When Ni7O8 [Pmmm] is calculated with r²SCAN+U, the largest atomic magnetic moment is 1.67 Bohr magnetons, the magnetization is 0.00 T and the E(lowest non-FM order) − E(FM) is -75 meV per magnetic atom.
When Ba3InN [C2/m] is calculated with r²SCAN+rVV10, the largest atomic magnetic moment is 0.54 Bohr magnetons, the magnetization is 0.00 T, the absolute spin polarisation at the Fermi level is 0.0 % and the E(lowest non-FM order) − E(FM) is -102.8 meV per magnetic atom.
When FeH2F5 [C2/c] is calculated with r2SCAN, the largest atomic magnetic moment is 4.00 Bohr magnetons, the magnetization is 0.00 T and the E(lowest non-FM order) − E(FM) is -132 meV per magnetic atom.
We ran r2SCAN on MgCrP [Pnma] and found that its largest atomic magnetic moment is 3.10 Bohr magnetons, its magnetization is 0.00 T and its E(lowest non-FM order) − E(FM) is -397 meV per magnetic atom.
We ran r²SCAN+U on ZrMoI2Cl5 [Pc] and found that its largest atomic magnetic moment is 2.16 Bohr magnetons, its magnetization is 0.00 T and its E(lowest non-FM order) − E(FM) is -123 meV per magnetic atom.
When Mn3Ga2O8 [P-1] is calculated with r2SCAN (remark: the magnetic order is undecided), the largest atomic magnetic moment is 3.41 Bohr magnetons, the magnetization is 0.90 T, the absolute spin polarisation at the Fermi level is 100 % and the E(lowest non-FM order) − E(FM) is 1 meV per magnetic atom.
We ran r2SCAN on LuVGe [I4/mmm] and found that its largest atomic magnetic moment is 1.98 Bohr magnetons, its magnetization is 0.00 T and its absolute spin polarisation at the Fermi level is 0.0 %.
We ran r²SCAN+U on Co2F7 [C2221] and found that its largest atomic magnetic moment is 3.23 Bohr magnetons, its magnetization is 0.00 T and its E(lowest non-FM order) − E(FM) is -102 meV per magnetic atom.
When SrEuAs [I4/mmm] is calculated with r2SCAN, the largest atomic magnetic moment is 7.07 Bohr magnetons, the magnetization is 0.97 T, the absolute spin polarisation at the Fermi level is 50 % and the E(lowest non-FM order) − E(FM) is 2 meV per magnetic atom.
We ran r2SCAN on HfCoSi [Pnma] and found that its largest atomic magnetic moment is 0.80 Bohr magnetons, its magnetization is 0.22 T, its absolute spin polarisation at the Fermi level is 16 % and its E(lowest non-FM order) − E(FM) is 18 meV per magnetic atom.
We ran r²SCAN+rVV10 on VNi8 [I4/mmm] and found that its largest atomic magnetic moment is 0.50 Bohr magnetons, its magnetization is 0.35 T and its absolute spin polarisation at the Fermi level is 64 %.
We ran PBE on FeNi3 [P63/mmc] and found that its largest atomic magnetic moment is 2.87 Bohr magnetons, its magnetization is 1.25 T, its absolute spin polarisation at the Fermi level is 64 % and its E(lowest non-FM order) − E(FM) is 56 meV per magnetic atom. When FeNi3 (Pm-3m) is measured, the ordered moment is 3 μB (for Fe, ordered alloy, approximate value, neutron scattering). When FeNi3 (Cu3Au type, Pm-3m) is measured, the saturation magnetisation is 1.257 T (ordered, approximate).